DFT results

r²SCAN+rVV10 gives monoclinic Ag₂HgGeTe₃S (Cm, no. 8) a lowest zone-center optical phonon frequency of 19 cm⁻¹, a wavenumber of the highest vibrational mode at the Brillouin zone center with TO–LO splitting of 375 cm⁻¹ and a highest principal value of the static permittivity tensor ε(0) of 19.7.

r²SCAN+U gives monoclinic Dy₂VO₅ (P2₁/c, no. 14) a lowest zone-center optical phonon frequency of 63 cm⁻¹.

r2SCAN gives orthorhombic Sr₂Mn₂O₅ (Pbam, no. 55) a lowest zone-center optical phonon frequency of 86 cm⁻¹.

r²SCAN+U predicts that monoclinic MgNiGe₂O₆ (C2/c, no. 15) has a lowest zone-center optical phonon frequency of 120 cm⁻¹.

r²SCAN+U gives perovskite ErVO₃ a lowest zone-center optical phonon frequency of 75 cm⁻¹.

r2SCAN predicts that tetragonal La₁₀Sn₄O₃ (I4/mmm, no. 139) has a lowest zone-center optical phonon frequency of 29 cm⁻¹ and a highest Γ-point phonon frequency without LO–TO splitting of 351 cm⁻¹.

r²SCAN+rVV10 predicts that Ga4TeSe3 (P63mc) has a lowest zone-center optical phonon frequency of 12 cm⁻¹, a wavenumber of the highest vibrational mode at the Brillouin zone center with TO–LO splitting of 303 cm⁻¹ and an out-of-plane static dielectric constant of 6.54.

r²SCAN+rVV10 predicts that monoclinic Cs₂HgI₄ (P2₁/m, no. 11) has a lowest zone-center optical phonon frequency of 14 cm⁻¹ and a wavenumber of the highest vibrational mode at the Brillouin zone center with TO–LO splitting of 143 cm⁻¹.

r²SCAN+U gives rhombohedral Ag₄Mn₃O₈ (R32, no. 155) a lowest zone-center optical phonon frequency of -17 cm⁻¹.

r²SCAN+rVV10 gives monoclinic NaLi₂ErI₆ (C2, no. 5) a lowest zone-center optical phonon frequency of 43 cm⁻¹, a wavenumber of the highest vibrational mode at the Brillouin zone center with TO–LO splitting of 249 cm⁻¹ and a mean wavenumber of the polar vibrational modes of 108 cm⁻¹.

r²SCAN+rVV10 gives defect chalcopyrite CdIn2Se4 (I-4) a lowest zone-center optical phonon frequency of 58 cm⁻¹ and a highest phonon frequency of 232.6 cm⁻¹.

r²SCAN+U predicts that monoclinic TlCr(SO₄)₂ (C2/m, no. 12) has a lowest zone-center optical phonon frequency of 35 cm⁻¹.

r²SCAN+rVV10 gives Ga3SiCN3 (Pm) a lowest zone-center optical phonon frequency of 147 cm⁻¹, a wavenumber of the highest vibrational mode at the Brillouin zone center with TO–LO splitting of 901 cm⁻¹ and a mean wavenumber of the polar vibrational modes of 547 cm⁻¹.

r2SCAN gives rhombohedral BiFeO₃ (R3c, no. 161) a lowest zone-center optical phonon frequency of 81 cm⁻¹.

r²SCAN+rVV10 gives CaCdSe2 (Pmn21) a lowest zone-center optical phonon frequency of 33 cm⁻¹ and a highest Γ-point phonon frequency without LO–TO splitting of 229 cm⁻¹.

r²SCAN+rVV10 gives orthorhombic La₃InTe₆ (Cmc2₁, no. 36) a lowest zone-center optical phonon frequency of 40 cm⁻¹, a wavenumber of the highest vibrational mode at the Brillouin zone center with TO–LO splitting of 188 cm⁻¹ and a highest principal value of the static permittivity tensor ε(0) of 15.0.